Simulation summary

[LAK] HgClI (space group P-4m2, tetragonal): CBM effective mass = 0.23 mₑ
[DFT-PBEsol] Ti2N2O (space group Cmc21, orthorhombic): CBM effective mass = 0.91 mₑ
[DFT (r2SCAN)] Al3As2Sb (space group I-4m2, tetragonal) (remark: doubtful): CBM effective mass = 0.34 mₑ
[DFT-PBE] Ga5AlN6 (space group Cm, monoclinic), +1.2% biaxial strain in the (001) plane: CBM effective mass = 0.18 mₑ